compound; symmetry; theory; distance to the next valence band [eV]
U3PbRb4O12; Im-3m, no. 229; DFT (r2SCAN); 0.37
NaHg2GaF8; P2/m; DFT (r2SCAN); 0.07
Tl3KF6; I4/m, no. 87; DFT (r2SCAN); 0.25
Rb2CdC2O6; R-3m, no. 166; DFT (r2SCAN); 0.08
AgGeF5; C2/c, no. 15; DFT (r2SCAN); 0.00
C14H12ClNO; Pc; r²SCAN+rVV10; 0.00
Rb2PbZnF6; Fm-3m; DFT (r2SCAN); 1.36
DyPm2Rb3O6; C2/m, no. 12; DFT (r2SCAN); 0.00
AlAgCs2As2; Ibam, no. 72; r²SCAN+rVV10; 0.21
Ta3NpK2O12; R-3m, no. 166; DFT (r2SCAN); 0.02
V2ThCdO8; I-4m2, no. 119; DFT (r2SCAN); 0.07
Ti2CdSrO6; C2/c, no. 15; DFT (r2SCAN); 0.14
DyCsGeI6; P312, no. 149; r²SCAN+rVV10; 0.41
perovskite ZrCaS3; -; DFT (r2SCAN); 0.05
ZnCa2SrO4; Cmcm, no. 63; DFT (r2SCAN); 0.00
Fr2P3; Fmmm, no. 69; r²SCAN+rVV10; 0.38
AgRb2PS4; P-1, no. 2; r²SCAN+rVV10; 0.04
cubic CdCsCl3; -; r²SCAN+rVV10; 0.00
C8H5Cl2NO2S4; P-1, no. 2; r²SCAN+rVV10; 0.19
CsTlSiS3; P-1; r²SCAN+rVV10; 0.25
TaMgLaSrO6; F-43m, no. 216; DFT (r2SCAN); 0.00
BaMoO4; I41/amd; DFT (r2SCAN); 0.00
MgNa2Po2; Ibam, no. 72; r²SCAN+rVV10; 0.04
C4H2N2O2STl2; P2_1/c, no. 14; r²SCAN+rVV10; 0.00
NiP2O7; P-1, no. 2; r²SCAN+U; 0.02
moganite-type AlPO4; P2/c; DFT (r2SCAN); 0.00
In2LuLiF6; Fm-3m, no. 225; DFT (r2SCAN); 0.05
MgSnF6; Fm-3m; DFT (r2SCAN); 0.00
Mg4SnN4; P-1; DFT (r2SCAN); 0.03
Ag4HgSi2S7; Cc; DFT (r2SCAN); 0.23
C20H6F12O12S4; P-1; r²SCAN+rVV10; 0.68
Ba2La4Ti5O18; R3m; DFT (r2SCAN); 0.00